compound & system & functional & remark & minimum E$_{seg}$ with respect to an equivalent bulk RuAl site (negative if bound) [eV] \\
\hline
P substituting for Al at the Σ3 (111)[1$\bar{1}$0] symmetric tilt grain boundary in CsCl-type RuAl & 1.62 solute atoms/nm² & DFT-PBEsol & not checked against measurements & -0.08 \\